DFT results

r2SCAN+D3(BJ)-ATM gives the (110) surface of Sn2OFBr (Cmme) (7.7 Å film) an ionization potential (IP) of 5.30 eV. DFT (r2SCAN) gives the (100) PdTl2Br2Cl4 surface (#139) (10.4 Å film) an ionization potential (IP) of 7.22 eV.